Simulation summary

Within r2SCAN+U, copper manganese fluoride (CuMnF6) (R-3) is found to have an E_hull of 0.0 meV atom⁻¹ and a mass density of 4.19 g cm⁻³.
Within r2SCAN+U, double perovskite Ca2CrMoO6 is found to have a magnetic moment of 0.0 μB per atom.
intermetallic NpAl4 (Imma) was studied in r²SCAN, where its magnetic moment equals 0.0 μB per atom.
Within r²SCAN, Ti3CO3 (P21/m) (remark: metallic, and in good metals electrons carry most of the heat) is found to have a B/G ratio of 1.47, a compressional wave velocity of 8.38 km/s, a speed of sound (transverse waves) of 5.00 km/s, an average sound velocity of 5.53 km/s, a characteristic Debye temperature Θ of 749 K and a minimum lattice thermal conductivity κ_min of 2.1 W/(m·K).
Within r²SCAN, intermetallic Ti4ZnAl11 (P4mm) is found to have an E_f of -0.4 eV per atom.
Within r²SCAN, platinum boride (Pt4B3) (C2/c) is found to have a mean Bader effective charge QB of Pt of -0.35 e and a mean Bader effective charge QB of B of 0.46 e.
KCrGeS3 (P21/m) was studied in r²SCAN, where its EFG Vzz (K) equals -2.68 ×10²¹ V/m², its (Vxx − Vyy)/Vzz at the K site equals 0.16, its abs(CQ) for K equals 3.90 MHz, its frequency of the uppermost K NQR line equals 1.96 MHz, its EFG Vzz (Cr) equals 0.94 ×10²¹ V/m² and its (Vxx − Vyy)/Vzz at the Cr site equals 0.87.
Within HSE, NiPSe (P21/c) is found to have a computed E_gap of 0.0 eV.
Within r²SCAN, iron cobalt silicide (Fe3Co4Si) (I4/mmm) is found to have a volume per atom of 11 Å³/atom.
LiPdPSe4 (I4/mcm) was studied in r2SCAN shifted to the HSE06 gap, where its long-wavelength refractive index equals 2.67, its ε_inf equals 7.14, its index of refraction at 589 nm equals 3.20, its birefringence Δn at long wavelengths equals 0.633, its Δn(589 nm) equals 1.176 and its direct optical absorption onset E_onset at 1 μm⁻¹ equals 2.17 eV.
strontium platinum phosphide (Sr2Pt4P3) (I-4m2) was studied in r²SCAN, where its total DOS at the Fermi energy calculated with SOC equals 0.51 per eV per atom.
Within r2SCAN+U, ZnCoSi2O6 (Pbca) is found to have a magnetic moment of 0.0 μB per atom.